Simulation summary

r2SCAN meta-GGA run on LaPd2Al2 [#129], (0 0 1) surface, Al-terminated, with 2 Pd beneath finished: work function Φ = 4.30 eV
r2SCAN meta-GGA run on double perovskite NaPr2IrO6, (0 0 1) surface, terminated by 1.5 O (out of 2 O), with NaIr beneath and, on the other side, terminated by 0.5 O (out of 2 O), with PrO, PrO, 2 O, NaIr, 2 O, PrO, PrO, 2 O and NaIr beneath finished: average surface energy of the two slab faces = 1.48 J m-2, E − E_VBM of occupied surface states = 0.16 eV, directionally averaged mean tensile surface stress f = 0.0 N/m
r2SCAN meta-GGA run on CaScMg6 [P-6m2], (0001) surface, ending in CaMg3 over ScMg3 and, on the other side, ending in ScMg3 over CaMg3 finished: average surface energy of the two slab faces = 0.73 J m-2, directionally averaged mean tensile surface stress f = 0.9 N/m
r2SCAN+rVV10 run on PbSnTe2 [#166], (10-11) surface, terminated by a half-occupied layer of Pb, with Te beneath, from the bulk band edges finished: electron affinity χ = 3.70 eV
r2SCAN+rVV10 with HSE06 band edges run on Y2TeSe2 [#71], V_Se center (remark: further charges may be stable) finished: (2+/+) charge transition level above the VBM = 1.25 eV, (2+/+) charge transition level below the CBM = 0.89 eV, (+/0) charge transition level above the VBM = 1.82 eV, (+/0) charge transition level below the CBM = 0.31 eV
r2SCAN with HSE06 band edges run on Pr4Ga2O9 [P21/c], Ga vacancy, site 4e at 0.28 0.69 0.87, in the growth that favours it most (remark: further charges may be stable) finished: formation energy with the Fermi level at midgap = 3.34 eV
r2SCAN meta-GGA run on D019 MoIr3, (10-11) surface, MoIr-terminated, with 2 Ir beneath finished: outward displacement of the outermost Mo atoms relative to the slab centre = -0.20 Å, outward displacement of the outermost Ir atoms relative to the slab centre = -0.15 Å
r2SCAN meta-GGA run on SrNb5Se8 [C2/m], (001) surface, ending in Se over Se and Se finished: work function Φ = 5.33 eV
r2SCAN+rVV10 run on (VxRu1−x)2O5 (x = 0.75) [#59], chemically disordered alloy finished: volume per atom = 12.4 Å³/atom
r2SCAN meta-GGA run on HfZrO4 [Pc], Al on Hf's site next to W on Hf's site, an ordered alloy (remark: some electrons of Al_Hf–W_Hf(-4) may be the host's own; Al_Hf–W_Hf(-4) may not be converged; some electrons of W_Hf(-3) may be the host's own) finished: binding energy of the complex for Al_Hf[-] + W_Hf[3-] ⇌ (Al_Hf–W_Hf)[4-] (positive if bound) = -0.18 eV
r2SCAN with HSE06 band edges run on β-Li3PO4, O_i center finished: free-to-bound emission linewidth at 300 K (hole capture in charge state -1) = 0.97 eV
r2SCAN+rVV10 run on YAsTe [#62], (1 0 2) surface, terminated by a half-occupied layer of As, with Te beneath finished: work function Φ = 4.99 eV